Within HSE06+D3(BJ), an O-vacancy–2H complex near the interface of an amorphous HfO2 overlayer on monolayer WS2 (depth in a-HfO2 = 1.1 Å, relative to interface 1) (remark: one site in one model; a metastable level; the passivant doesn't stay bonded at the defect; this method missed its lab check) is found to have an Et − EV (+3/+2, ML WS2) of 0.16 eV.